DFT results

alpha-aluminium oxide, Pt(Al), BTE-RTA, T = 300 K, q = +1, n_def = 1e20 cm⁻³, carrier-phonon scattering not included by HSE06 (partly with r2SCAN force constants) + T-matrix and Boltzmann transport (remark: the same calculation in r2SCAN missed its lab check on dopants that give free carriers; the defect's scattering is probably a little low) => ν at 50% cumulative κ_L 4.7 THz, Λ_ph at 50% cumulative κ_ph 26 nm